Computed values

Compound & Space group & Functional & Remark & Heat of formation [eV atom⁻¹] \\
\hline
cobalt platinum silicide (CoPtSi2) & Pmc2_1 & LDA & doubtful: it includes the strain energy of another functional's geometry & -0.73 \\